Calculated properties

* Ca3SiO (Imma): MACE-MPA-0+D3(BJ) (machine-learned potential) formation energy -1.63 eV/atom
* CaPb2NAs (P4/mmm): PET-OMat-S (machine-learned potential) formation energy -0.09 eV/atom
* Au6PdCr (C2/m): SevenNet-l3i5 (machine-learned potential) formation energy -0.04 eV/atom
* IrRuVSi3 (Pmm2): DFT (r2SCAN) formation energy -0.47 eV/atom
* HgAuCsO2 (Cmme): DFT-PBEsol formation energy -0.61 eV/atom
* Y4La (R-3m): DFT (r2SCAN) formation energy 0.04 eV/atom
* Nb3Hf2Te4 (Cm): DFT (r2SCAN) formation energy -0.61 eV/atom
* V3Ta2Al (P4/mmm): TM formation energy -0.08 eV/atom
* PbBa3O5 (P-43m): MACE-MPA-0 (machine-learned potential) formation energy -2.19 eV/atom
* Be3Cd2O5 (I-4m2): revTPSS (remark: doubtful: it includes the strain energy of another functional's geometry) formation energy -1.85 eV/atom
* Cu2Sr3O5 (Cmmm): DFT-PBEsol formation energy -1.97 eV/atom
* double perovskite CuCs2SbCl6: hybrid DFT (HSE06) formation energy -1.35 eV/atom
* Be2Cd3S4Te (R3m): PET-OMat-S (machine-learned potential) formation energy -0.58 eV/atom
* PbTi3 (Cmcm): BEEF-vdW (remark: doubtful: it includes the strain energy of another functional's geometry) formation energy -0.02 eV/atom
* Zn4Cd2SeTe5 (P3m1): vdW-DF-C09 formation energy -0.30 eV/atom
* Ag2SrTe2 (I4/mmm): RPA@r²SCAN formation energy -0.79 eV/atom